DFT results

Q: What does DFT (PBEsol) give for the band of the antisymmetric B-H stretch of BH2 bonded to two Si (one mode per cell) at the reacting site after the step B2H6(g) → BH3* + BH3(g) (at the two atoms of one dimer (bare Si and bare Si)) on otherwise H-covered Si(001)-2×1 (2.4 nm² cell) (remark: the product may have lower forms)?
A: The mean internuclear distance r of the bonds taking part in the stretch is 1.210 Å.

Q: What does DFT (PBEsol) give for the band of the O-H stretch of weakly hydrogen-bonded OH bonded to two Al (one mode per cell) at the reacting site after the step O-H* + O-HfCl3* → (O)2HfCl2* + HCl (earlier: HfCl4 binds at O-H and loses Cl as HCl) on hydroxylated α-Al<sub>2</sub>O<sub>3</sub>(0001) surface with 15.3 bridging OH groups per nm² (A<sub>cell</sub> = 1.4 nm²) (remark: the product may have lower forms)?
A: The mean internuclear distance r of the bonds taking part in the stretch is 0.986 Å.

Task: estimate the rev-vdW-DF2 result for the band of the antisymmetric C-H stretch of CH3 bonded to C (2 modes per cell) at the reacting site after the step O-H* + ZnEt2 → O-ZnEt* + C2H6 on hydroxylated m-HfO<sub>2</sub>(-111) with 2.3 terminal and 2.3 bridging OH groups per nm² (A<sub>cell</sub> = 1.3 nm²) (remark: the product may have lower forms).
Answer: mean internuclear distance r of the bonds taking part in the stretch 1.105 Å

Task: estimate the DFT (PBEsol) result for the band of the antisymmetric Ge-H stretch of GeH3 bonded to Si (one mode per cell) at the reacting site after the step GeH4(g) → GeH3* + H* (at the two atoms of one dimer (bare Si and bare Si)) on clean Si0.25Ge0.75(001)-2×1 (2.5 nm² cell) (remark: the product may have lower forms).
Answer: mean internuclear distance r of the bonds taking part in the stretch 1.536 Å

Q: What does r²SCAN+rVV10 give for the band of the O-H stretch of hydrogen-bonded OH bonded to Si (the 3rd highest in wavenumber of 3 such; one mode per cell) at the reacting site after the step O-H* + SiMe3(NMe2) → O-SiMe2(NMe2)* + CH4 on amorphous SiO<sub>2</sub> surface carrying 4.1 × 10¹⁴ OH/cm² (A<sub>cell</sub> = 1.5 nm²) (remark: one small patch, and a learned potential made the glass; the product may have lower forms)?
A: The mean internuclear distance r of the bonds taking part in the stretch is 1.036 Å and the H···N hydrogen-bond length is 1.60 Å.

Task: estimate the r²SCAN+rVV10 result for the band of the antisymmetric N-H stretch of weakly hydrogen-bonded NH2 bonded to Si (4 modes per cell) at the reacting site before the step N-H* + Hf(MeCp)2Me(OMe) → N-Hf(MeCp)2(OMe)* + CH4 on β-Si<sub>3</sub>N<sub>4</sub>(0001) surface terminated with 6.0 NH<sub>2</sub> and 6.0 NH per nm² (A<sub>cell</sub> = 1.5 nm²).
Answer: mean internuclear distance r of the bonds taking part in the stretch 1.011 Å, bond-parallel Cartesian force constant k<sub>∥</sub> between the two bonded atoms 41.8 eV/Å² and H···N hydrogen-bond length 2.24 Å

Q: What does rev-vdW-DF2 give for the band of the antisymmetric Mo-O stretch of O bonded to Mo and Zn (one mode per cell) at the reacting site after the step O-H* + MoO2Cl2 → O-MoO2Cl* + HCl on hydroxylated (0001) surface of wurtzite ZnO with 5.6 bridging OH groups per nm² (A<sub>cell</sub> = 1.1 nm²) (remark: the slab has an unscreened polarization field; the product may have lower forms)?
A: The mean internuclear distance r of the bonds taking part in the stretch is 1.794 Å.

Task: estimate the rev-vdW-DF2 result for the band of the Ge-Si stretch of SiH3 bonded to Ge (2 modes per cell) at the reacting site after the step Si2H6(g) → SiH3* + SiH3* (at the two atoms of one dimer (bare Ge and bare Ge)) on (2×1) Ge(001) with H termination everywhere else (A<sub>cell</sub> = 2.6 nm²) (remark: the product may have lower forms).
Answer: mean internuclear distance r of the bonds taking part in the stretch 2.396 Å